Simulation summary

gas-phase ligand exchange NiH(tmeda)Cl + AlH3 → NiH2(tmeda) + AlH2Cl, tmeda: tetramethylethylenediamine / ωB97X-D3(BJ) / Al-H distance (reacting bond in the second reactant) 1.59 Å / Al-H Mayer bond order (reacting bond in the second reactant) 0.95 / Hirshfeld charge on the Al in the second reactant 0.49 e
the reactant complex of the gas-phase ligand exchange SiH2I2 + Al(N(CH3)2)3 → SiHI2N(CH3)2 + AlH(N(CH3)2)2, singlet / ωB97X-D3(BJ) / Al-H distance (bond that the reaction forms) 3.33 Å / Al-H Mayer bond order (bond that the reaction forms) 0.02